Calculated properties

With a mean-field microkinetic model on RPBE//rev-vdW-DF2 (worse than guessing on published processes), we obtain for thermal ALD of Ni2Al3 on Al-terminated Ni2Al3(10-11) from Ni(iPr-dad)2, then Al(CH3CH(CH2)CH3)3 (doses: 10 Pa for 2 s then 100 Pa for 10 s, with 5 s purges, iPr-dad: 1,4-diisopropyl-1,4-diazabutadiene) (remark: this model missed its lab check; the precursor already loosens a ligand as it lands; the model has no sink for the precursor's carbon, so any that stays limits growth; no growth of Ni2Al3; that may be false, as this functional puts deposition too far uphill) a net Al loading per cycle at T = 400 °C of 0.00 atoms/nm² and a net Ni loading per cycle at T = 400 °C of 0.00 atoms/nm².
Calculations on ZrAl3 grown by thermal ALD on Al-terminated ZrAl3(110) in the D0_23 (ZrAl3-type) structure with the pulse sequence ZrF4 → Al(C2H5)3 (doses: 10 Pa for 2 s then 100 Pa for 10 s, with 5 s purges) with a mean-field microkinetic model on r2SCAN+rVV10//rev-vdW-DF2 (worse than guessing on published processes) (remark: this model missed its lab check; the cycles deposit an excess of the co-reactant's metal, off the film's composition, with solid C favoured; the co-reactant alone keeps depositing its own metal) yield a net Al loading per cycle at T = 400 °C of 37 atoms/nm² and a net Zr loading per cycle at T = 400 °C of 2.0 atoms/nm².
With a mean-field microkinetic model on RPBE//rev-vdW-DF2 (worse than guessing on published processes), we obtain for thermal ALD of CuAl on Al/Cu-terminated η2-CuAl(001) (axes b < c < a) from Cu(acac)2, then Al(CH3)3, then H2 (doses: 10 Pa for 2 s then 100 Pa for 10 s then 100 Pa for 10 s, with 5 s purges, acac: acetylacetonate) (remark: this model missed its lab check; growth from the precursor alone may be false; the precursor already loosens a ligand as it lands; the model has no sink for the precursor's carbon, so any that stays limits growth; saturation is unsure, as dense layers rebuild the surface; no growth of CuAl, with solid Al2O3 favoured; that may be false, as this functional puts deposition too far uphill; the co-reactant alone keeps depositing its own metal) a net Al loading per cycle at T = 300 °C of 0.28 atoms/nm² and a net Cu loading per cycle at T = 300 °C of 0.00 atoms/nm².